Task: estimate the LAK on r2SCAN geometries result for Ti-doped GaAs (F-43m, 6.9×10²⁰ cm⁻³, 3.12% of Ga sites substituted) (ordered doping, neutral -42m-symmetry centers, lattice parameters constrained to undoped r2SCAN values, excluding spin-orbit coupling) (remark: not checked against measurements; another form is close in energy, and other methods may prefer it).
Answer: mean energy of the minority-spin Ti d level in the conduction band relative to the VBM 2.11 eV, lower edge of the minority-spin Ti d resonance in the conduction band relative to the valence band maximum 1.59 eV, highest energy of the minority-spin Ti d-like states in the conduction band above the top of the valence band 3.07 eV, filling of the minority-spin CB level with Ti d character 0.0 % and on-site Ti contribution to the minority-channel Ti d state in the conduction band 57 %